{"formula": "wurtzite Al0.67Sc0.33N(0001) capacitor with short-circuited Pt(111) electrodes", "case": "8 cation planes thick, ordered alloy with zigzag chains of the rarer cation, fcc Pt strained to fit the film, abrupt single-domain model, with 1 N removed and 1 O added for each outermost cation at its top interface, polarized toward the top interface", "xc": "TASK on r2SCAN+rVV10 geometries", "remark": "not checked against measurements; a band edge is near the Fermi level in r2SCAN+rVV10, so carriers may spill into the film", "out-of-plane electric field E_z inside the film (negative if antiparallel to P) [MV/cm]": -10.9}
{"formula": "a shorted capacitor of tetragonal (P4mm) BaTiO3 (001) between Ru(0001) electrodes", "case": "11 cation planes thick, ending in BaO, hcp Ru strained to fit the film, single domain", "xc": "r2SCAN+rVV10", "remark": "not checked against measurements; an interface reacted", "out-of-plane electric field E_z inside the film (negative if antiparallel to P) [MV/cm]": 0.9}
{"formula": "wurtzite Al0.67Sc0.33N(0001) capacitor with short-circuited Mo(110) electrodes", "case": "8 cation planes thick, ordered alloy with zigzag chains of the rarer cation, bcc Mo strained to fit the film, single domain, with 1/3 F added for each outermost cation at its top interface, polarized away from the top interface", "xc": "r2SCAN+rVV10", "remark": "not checked against measurements; an interface reacted", "out-of-plane electric field E_z inside the film (negative if antiparallel to P) [MV/cm]": 1.7}
{"formula": "shorted thin-film capacitor of wurtzite-structured Al0.67Sc0.33N(0001) with Ti-terminated TiN(111) as top and bottom electrodes", "case": "8 cation planes thick, ordered alloy with zigzag chains of the rarer cation, rock-salt TiN strained to fit the film, abrupt single-domain model, with Mo in place of the metal of the electrode's first plane at its top interface, polarized away from the top interface", "xc": "TASK on r2SCAN+rVV10 geometries", "remark": "not checked against measurements; the electrode is strained by up to 5.6%; an electrode reconstructed", "out-of-plane electric field E_z inside the film (negative if antiparallel to P) [MV/cm]": 5.0}
{"formula": "short-circuited TiN(111)/ZrO2(001)/TiN(111) capacitor with a polar Pca2_1 film and Ti-terminated electrodes", "case": "8 cation planes thick, rock-salt TiN strained to fit the film, abrupt single-domain model, polarization counted from cubic fluorite, with 1/2 O added for each outermost cation at its top interface, polarized toward the top interface", "xc": "PBEsol on r2SCAN+rVV10 geometries", "remark": "not checked against measurements", "out-of-plane electric field E_z inside the film (negative if antiparallel to P) [MV/cm]": -2.6}
{"formula": "short-circuited RhAl(110)/wurtzite ZnO(0001)/RhAl(110) capacitor", "case": "8 cation planes thick, CsCl-type RhAl strained to fit the film, abrupt single-domain model", "xc": "PBEsol on r2SCAN+rVV10 geometries", "remark": "not checked against measurements; the electrode is strained by up to 6.0%; carriers spilled into the film in r2SCAN+rVV10, so barriers and fields reflect a pinned band edge, not the interface", "out-of-plane electric field E_z inside the film (negative if antiparallel to P) [MV/cm]": 5.5}
{"formula": "slab of Pca2_1 HfO2(001) in contact on both sides with the Si face of short-circuited CoSi2(001) electrodes", "case": "8 cation planes thick, fluorite-type CoSi2 strained to fit the film, abrupt single-domain model, polarization counted from cubic fluorite", "xc": "r2SCAN+rVV10", "remark": "not checked against measurements; the electrode is strained by up to 5.6%", "out-of-plane electric field E_z inside the film (negative if antiparallel to P) [MV/cm]": -0.2}
{"formula": "(111)-oriented polar orthorhombic HfO2 (space group Pca2_1) between short-circuited (0001)-oriented ruthenium electrodes", "case": "6 cation planes thick, hcp Ru strained to fit the film, abrupt single-domain model, polarization counted from cubic fluorite, with 1 O added for each outermost cation at its top interface, polarized away from the top interface", "xc": "LDA on r2SCAN+rVV10 geometries", "remark": "not checked against measurements", "out-of-plane electric field E_z inside the film (negative if antiparallel to P) [MV/cm]": -3.8}
{"formula": "tetragonal PbZr0.5Ti0.5O3(001) thin film (space group P4mm) with vanadium (001) top and bottom electrodes shorted together", "case": "17 cation planes thick, ending in (Zr,Ti)O2, ordered alloy, bcc V strained to fit the film, abrupt single-domain model", "xc": "PBEsol on r2SCAN+rVV10 geometries", "remark": "not checked against measurements; the electrode is strained by up to 5.3%; carriers spilled into the film in r2SCAN+rVV10, so barriers and fields reflect a pinned band edge, not the interface", "out-of-plane electric field E_z inside the film (negative if antiparallel to P) [MV/cm]": -0.7}
{"formula": "(001)-oriented polar orthorhombic Hf0.5Zr0.5O2 (space group Pca2_1) between short-circuited (110)-oriented molybdenum electrodes", "case": "8 cation planes thick, ordered alloy, bcc Mo strained to fit the film, abrupt single-domain model, polarization counted from cubic fluorite, with 1/2 F added for each outermost cation at its top interface, polarized away from the top interface", "xc": "RPBE on r2SCAN+rVV10 geometries", "remark": "not checked against measurements", "out-of-plane electric field E_z inside the film (negative if antiparallel to P) [MV/cm]": 1.3}
{"formula": "TiN(001)/P4mm-KNbO3(001)/TiN(001) capacitor under short-circuit boundary conditions", "case": "16 cation planes thick, ending in NbO2 below and KO above, rock-salt TiN strained to fit the film, started as one domain, polarized away from the top interface", "xc": "r2SCAN+rVV10", "remark": "not checked against measurements; the electrode is strained by up to 6.0%; sensitive to the k-mesh; carriers spilled into the film in r2SCAN+rVV10, so barriers and fields reflect a pinned band edge, not the interface", "out-of-plane electric field E_z inside the film (negative if antiparallel to P) [MV/cm]": 0.3}
{"formula": "short-circuited TaN(111)/Hf0.5Zr0.5O2(001)/TaN(111) capacitor with a polar Pca2_1 film and Ta-terminated electrodes", "case": "8 cation planes thick, ordered alloy, rock-salt TaN strained to fit the film, abrupt single-domain model, polarization counted from cubic fluorite", "xc": "LDA on r2SCAN+rVV10 geometries", "remark": "not checked against measurements; an electrode reconstructed", "out-of-plane electric field E_z inside the film (negative if antiparallel to P) [MV/cm]": 4.3}
{"formula": "a shorted capacitor of polar (Pca21) Hf0.5Zr0.5O2 (001) between O-ended RuO2(100) electrodes", "case": "8 cation planes thick, ordered alloy, rutile RuO2 strained to fit the film, abrupt single-domain model, polarization counted from cubic fluorite, with 1 O added for each outermost cation at its top interface, polarized toward the top interface", "xc": "RPBE on r2SCAN+rVV10 geometries", "remark": "not checked against measurements; carriers spilled into the film in r2SCAN+rVV10, so barriers and fields reflect a pinned band edge, not the interface", "out-of-plane electric field E_z inside the film (negative if antiparallel to P) [MV/cm]": 8.2}
{"formula": "short-circuited TaC(111)/ZrO2(001)/TaC(111) capacitor with a polar Pca2_1 film and Ta-terminated electrodes", "case": "8 cation planes thick, rock-salt TaC strained to fit the film, abrupt single-domain model, polarization counted from cubic fluorite", "xc": "PBEsol on r2SCAN+rVV10 geometries", "remark": "not checked against measurements", "out-of-plane electric field E_z inside the film (negative if antiparallel to P) [MV/cm]": 4.1}
{"formula": "wurtzite GaN(0001) capacitor with short-circuited Ir(111) electrodes", "case": "8 cation planes thick, fcc Ir strained to fit the film, abrupt single-domain model", "xc": "self-consistent HSE06 on r2SCAN+rVV10 geometries", "remark": "not checked against measurements; a hybrid is unreliable in the metal", "out-of-plane electric field E_z inside the film (negative if antiparallel to P) [MV/cm]": 2.8}
{"formula": "short-circuited TiN(111)/HfO2(001)/TiN(111) capacitor with a polar Pca2_1 film and Ti-terminated electrodes", "case": "8 cation planes thick, rock-salt TiN strained to fit the film, abrupt single-domain model, polarization counted from cubic fluorite, with 1/2 O added for each outermost cation at its top interface, polarized toward the top interface", "xc": "r2SCAN+rVV10", "remark": "not checked against measurements", "out-of-plane electric field E_z inside the film (negative if antiparallel to P) [MV/cm]": -1.2}
{"formula": "(001)-oriented polar orthorhombic HfO2 (space group Pca2_1) between short-circuited (110)-oriented molybdenum electrodes", "case": "8 cation planes thick, bcc Mo strained to fit the film, abrupt single-domain model, polarization counted from cubic fluorite, with 1/2 H added for each outermost cation at its top interface, polarized away from the top interface", "xc": "PBEsol on r2SCAN+rVV10 geometries", "remark": "not checked against measurements", "out-of-plane electric field E_z inside the film (negative if antiparallel to P) [MV/cm]": 3.0}
{"formula": "(001)-oriented polar orthorhombic Hf0.5Zr0.5O2 (space group Pca2_1) between short-circuited (110)-oriented tungsten electrodes", "case": "8 cation planes thick, ordered alloy, bcc W strained to fit the film, abrupt single-domain model, polarization counted from cubic fluorite, with Hf in place of all the outermost cations at its top interface, polarized away from the top interface", "xc": "r2SCAN+rVV10", "remark": "not checked against measurements", "out-of-plane electric field E_z inside the film (negative if antiparallel to P) [MV/cm]": 3.2}
{"formula": "(001)-oriented polar orthorhombic HfO2 (space group Pca2_1) between short-circuited (111)-oriented iridium electrodes", "case": "8 cation planes thick, fcc Ir strained to fit the film, abrupt single-domain model, polarization counted from cubic fluorite", "xc": "r2SCAN+rVV10", "remark": "not checked against measurements; the electrode is strained by up to 6.4%", "out-of-plane electric field E_z inside the film (negative if antiparallel to P) [MV/cm]": 1.6}
{"formula": "metal–ferroelectric–metal stack (P4mm PbTiO3 (001) film, NiAl (001) electrodes with Ni termination, short-circuited)", "case": "16 cation planes thick, ending in TiO2 below and PbO above, CsCl-type NiAl strained to fit the film, abrupt single-domain model, polarized away from the top interface", "xc": "PBEsol on r2SCAN+rVV10 geometries", "remark": "not checked against measurements; carriers spilled into the film in r2SCAN+rVV10, so barriers and fields reflect a pinned band edge, not the interface", "out-of-plane electric field E_z inside the film (negative if antiparallel to P) [MV/cm]": -4.0}
{"formula": "(111)-oriented polar orthorhombic ZrO2 (space group Pca2_1) between short-circuited (0001)-oriented ruthenium electrodes", "case": "6 cation planes thick, hcp Ru strained to fit the film, abrupt single-domain model, polarization counted from cubic fluorite, with 1/2 O added for each outermost cation at its top interface, polarized away from the top interface", "xc": "TASK on r2SCAN+rVV10 geometries", "remark": "not checked against measurements", "out-of-plane electric field E_z inside the film (negative if antiparallel to P) [MV/cm]": -1.8}
{"formula": "(001)-oriented polar orthorhombic ZrO2 (space group Pca2_1) between short-circuited (0001)-oriented hafnium electrodes", "case": "8 cation planes thick, hcp Hf strained to fit the film, abrupt single-domain model, polarization counted from cubic fluorite", "xc": "LDA on r2SCAN+rVV10 geometries", "remark": "not checked against measurements", "out-of-plane electric field E_z inside the film (negative if antiparallel to P) [MV/cm]": -0.9}
{"formula": "a shorted capacitor of polar (Pca21) Hf0.5Zr0.5O2 (111) between Pt(111) electrodes", "case": "6 cation planes thick, ordered alloy, fcc Pt strained to fit the film, abrupt single-domain model, polarization counted from cubic fluorite, with 1/2 O added for each outermost cation at its top interface, polarized away from the top interface", "xc": "LDA on r2SCAN+rVV10 geometries", "remark": "not checked against measurements; an electrode reconstructed", "out-of-plane electric field E_z inside the film (negative if antiparallel to P) [MV/cm]": -4.7}
{"formula": "short-circuited VN(111)/Hf0.5Zr0.5O2(001)/VN(111) capacitor with a polar Pca2_1 film and N-terminated electrodes", "case": "8 cation planes thick, ordered alloy, rock-salt VN strained to fit the film, abrupt single-domain model, polarization counted from cubic fluorite", "xc": "PBEsol on r2SCAN+rVV10 geometries", "remark": "not checked against measurements; an electrode reconstructed; sensitive to spin", "out-of-plane electric field E_z inside the film (negative if antiparallel to P) [MV/cm]": 8.2}